| crystal | system | theory | remark | E_HOMO − E_vac (atom side) [eV] | lowest unoccupied level relative to vacuum on the atom side [eV] |
|---|---|---|---|---|---|
| single In atom on freestanding monolayer 1H-MoSe2 with one Mo and its six coordinating Se atoms removed | adsorption site, 74-atom periodic sheet | HSE06+rVV10 on r2SCAN+rVV10 geometries | - | -5.69 | -5.00 |
| Sn single atom + V_Te(top) + V_Te(bottom), same column, in free-standing 1H-MoTe2 monolayer | adsorption site, 61-atom periodic sheet | HSE06+rVV10 on r2SCAN+rVV10 geometries | - | -5.03 | -4.25 |
| one Al atom on free-standing monolayer 1T-HfS2 with two S vacancies, one in each face and as close as they can be | where it lands, in a periodic sheet of 46 atoms | HSE06+rVV10 on r2SCAN+rVV10 geometries | the spin state depends on the k-mesh | -5.00 | -4.68 |
| one Cu atom on a free-standing 1H-MoSe2 sheet with an isolated Mo vacancy | adsorption site, 80-atom periodic sheet | r2SCAN+rVV10 | the spin state depends on the k-mesh | -5.22 | -4.96 |
| one Ni atom on suspended single-layer 1H-MoS2 with a pair of neighbouring V_S in the upper face | adatom arriving from the upper side, at its relaxed position, 79-atom periodic layer | HSE06+rVV10 on r2SCAN+rVV10 geometries | - | -6.22 | -4.69 |
| single Pt atom on suspended single-layer 1H-MoS2 with one V_S in the top face | adatom arriving from the upper side, at its relaxed position, 80-atom periodic layer | r2SCAN+rVV10 | - | -5.98 | -4.44 |
| one Sc atom on free-standing monolayer h-BN with a single B vacancy whose 3 rim atoms are replaced by O | adsorption site, 71-atom periodic sheet | r2SCAN+rVV10 | - | -2.48 | -1.71 |
| one K atom on a free-standing 1H-WSe2 sheet with an isolated W vacancy | adatom arriving from the upper side, at its relaxed position, 80-atom periodic layer | r2SCAN+rVV10 | - | -4.14 | -3.79 |